Computed values

| formula | symmetry | system | method | remark | result |
|---|---|---|---|---|---|
| Ge–O bond cleavage in Ge(SiH<sub>3</sub>)<sub>3</sub>-OH (a cluster model of SiGe) by F⁻ in aqueous solution | - | 3 extra explicit H2O, [etchant] = 1 M, associative pathway | LC-ωPBE-D3(BJ)/SMD//B3LYP-D4 | this method missed its lab check | G(reactant complex) − G(separated reactants) at 25 °C 28.8 kJ/mol; Gibbs free energy of the first intermediate (adduct) relative to the separated reactants at 25 °C 39.7 kJ/mol; Gibbs free energy of the second intermediate (adduct) relative to the separated reactants at 25 °C 79.0 kJ/mol; ΔG of the product complex vs. separated reactants (25 °C) 88.1 kJ/mol |
| 4H-SiC(11-20) with an overlayer of SiO<sub>2</sub> | - | Si atom (bonded to 1 O at 1.82 Å and 3 C at 1.85 to 1.86 Å; 1.9 Å from the defect's centre; 2.3 Å into the 4H-SiC from the interface) at a C vacancy (charge 0; 2.2 Å into the 4H-SiC from the interface) in a stack | DFT-HSE06 | one small model of the interface; atoms move off their sites | ground-state intrinsic atomic orbital charge q<sub>IAO</sub> of Si 1.19 e |
| cubic ZnS (F-43m) doped with I on 1.56% of the S sites (4.0×10²⁰ cm⁻³) | - | neutral dopants arranged periodically, fixed undoped r2SCAN cell, without spin-orbit interaction | DFT-r2SCAN | not checked against measurements | Fermi velocity relative to that of the undoped band, corrected for supercell zone folding 0.99; band-unfolding weight on the Fermi surface 95 %; I band character at E<sub>F</sub> 0.4 %; wavefunction weight of the undoped band on the replaced atom at k<sub>F</sub> 0.9 % |
| NH<sub>2</sub>/H-terminated Si(100)-(2×1) (one of each per dimer, all NH<sub>2</sub> on the same side of the dimer row) | - | band of the symmetric N-H stretch of NH2 bonded to Hf and Si (one mode per cell) at the reacting site after the step N-H* + Hf(NEtMe)4 → N-Hf(NEtMe)3* + HNEtMe, lateral cell size 1.2 nm² | DFT-PBEsol | not checked against measurements; the product may have lower forms; rough, from few k-points | absolute IR intensity A per cell (E ∥ surface, both directions summed) 30 km/mol |
| reaction Hf(NH2)CpCl3* → HfCp(NH)Cl3* + H* on Hf/N-terminated HfN(100) | - | - | harmonic transition-state theory on rev-vdW-DF2 | this method missed its lab check on barriers | 200 °C forward rate constant, log10(k/s⁻¹) 3.1; 300 °C forward rate constant, log10(k/s⁻¹) 4.7; 400 °C forward rate constant, log10(k/s⁻¹) 5.9; log10 k<sub>b</sub> (s⁻¹ per site, unit coverages) at 300 °C -2.5 |
| substitutional F on the N site near the interface of Al<sub>2</sub>O<sub>3</sub> on GaN(0001) | - | 4.7 Å from the Al<sub>2</sub>O<sub>3</sub>/Ga-face GaN(0001) interface (interface 1), on the GaN side | DFT-r2SCAN | one site in one model; the same calculation in HSE06 missed its lab check | Fermi level position above the GaN VBM where the stable charge state changes between +2 and 0 2.00 eV |
| N_O-H complex near the a-HfO<sub>2</sub>/a-In<sub>3</sub>GaZn<sub>2</sub>O<sub>8</sub> interface | - | 2.6 Å into the a-In<sub>3</sub>GaZn<sub>2</sub>O<sub>8</sub> from interface 1 | HISS | one site in one model; includes a wider rearrangement of the stack; not checked against measurements | binding energy of H relative to a free H atom (positive if bound), charge state +2 before and after binding 4.56 eV |
| the product complex of the gas-phase protolysis RuCp2 + CH3SH → Ru(CH3S)Cp + CpH | - | singlet | PW6B95-D3(BJ)//ωB97X-D3(BJ) | not checked against measurements | relative enthalpy ΔH at 298 K (isolated reactants taken as zero) 79.3 kJ/mol |
| C-type yttria | - | Bi<sub>Y</sub> defect, charge -3, spin 1/2, on the Y site with 6 O at a mean 2.28 Å, about C1 symmetry, nucleus: Y with 6 O at 2.13 to 2.48 Å, 3.28 Å from the atom with the most spin | PBEsol on HSE06 geometries | this charge is never the stable one | spin density integrated over the atom's Voronoi cell 0.087 electrons |
| adlayer of acac on Al/Cu-terminated θ-CuAl2(101) | - | 1.41 nm² cell, acac: acetylacetonate | optB88-vdW//rev-vdW-DF2 | not checked against measurements; the surface itself rearranges | average formation energy ΔE<sub>form</sub> per adsorbed species at 4.3 adsorbates/nm², with gaseous CH<sub>4</sub>, H<sub>2</sub>O and H<sub>2</sub> as references 3.76 eV |
| anatase TiO2 | I41/amd | Fe on Ti's site, net spin 3 μB at charge +1 and 4 μB at charge 0 | HISS | the same atoms are lower as another defect; the host itself traps this carrier about as well; this method missed its lab check | (+/0) level relative to the valence band maximum 1.02 eV; (+/0) level's depth below the conduction band minimum 3.44 eV |
| zinc-blende SiGe | F-43m, cubic | Ni<sub>Si</sub> defect, an ordered alloy, charge -2, spin 1, about C3v symmetry, nucleus: Ge with 1 Ni at 2.33 Å and 3 Si at 2.39 to 2.41 Å, 2.33 Å from the atom with the most spin, mean of 3 alike | DD-PBE0 on HSE06 geometries | the isotropic part lacks core polarization | ⁷³Ge Fermi contact hyperfine interaction -35.8 MHz; ⁷³Ge dipolar hyperfine constant T (A∥ = a<sub>iso</sub> + 2T) -2.39 MHz |
| the gas-phase dissociation CoCp(PH3) → CoCp + PH3 | - | - | CCSD(T)//ωB97X-D3(BJ) | not checked against measurements; some of this molecule's thresholds have a large triples correction | BDE(0 K) 1.60 eV |
| β-Si<sub>3</sub>N<sub>4</sub>(0001) surface with 6.0 NH<sub>2</sub>/nm² and 6.0 NH/nm² | - | reaction N-WF3(NH2)2* + NH3 → N-WF2(NH2)3* + HF (co-reactant's ligand exchange; following N-H* + WF6 → N-WF5* + HF and then N-WF5* + NH3 → N-WF4(NH2)* + HF and then N-WF4(NH2)* + NH3 → N-WF3(NH2)2* + HF; the grafted W is bonded to one N of the surface; one surface proton has also moved), periodic cell with a 1.50 nm² cross section | r2SCAN+rVV10 | - | zero-point correction to E<sub>TS</sub> − E(separated reactants) 0.02 eV; change in zero-point energy from isolated reactants to isolated products -0.06 eV |
| Sn-substituted GaN (P63mc, N-site dopant fraction 6.25%, dopant concentration 2.7×10²¹ cm⁻³) | - | neutral dopants arranged periodically, fixed undoped r2SCAN cell, without spin-orbit interaction | TASK on r2SCAN geometries | not checked against measurements | band velocity relative to the undoped band's, corrected for the dopant array's band folding, valence band, at the level one hole per dopant would reach 0.94; Bloch spectral weight retained by the unfolded valence band at the level corresponding to one hole per dopant 53 %; Sn site projection of the valence band at the Fermi level of one hole per dopant 0.3 %; valence-band character on the replaced host atom in the undoped crystal at the one-hole-per-dopant Fermi level 4.8 % |
| V_Si near the Si<sub>2</sub>N<sub>2</sub>O/Si(001) interface | - | 2.1 Å into the Si from interface 2, Si coordination 4 | TASK | one site in one model; one charge is only metastable; the same calculation in HSE06 missed its lab check | Fermi energy relative to the Si VBM at which charge states +2 and +1 are equally stable -0.48 eV; Fermi energy relative to the Si VBM at which charge states +1 and 0 are equally stable -0.13 eV; Fermi energy relative to the Si VBM at which charge states 0 and -1 are equally stable 1.03 eV |